First-principles data

compound  symmetry  functional  remark  E<sub>form</sub> [eV atom⁻¹]
BaLa<sub>2</sub>Zn<sub>3</sub>  P4/mmm  r2SCAN  -  -0.3
FrPdO<sub>2</sub>  Cmcm  r2SCAN+D3(BJ)  -  -0.9
VAuGa  P-62m  LAK  not the ground state; doubtful: it includes the strain energy of another functional's geometry  -0.1
MnFe<sub>2</sub>Ni  I4/mmm  PBEsol  doubtful  0.0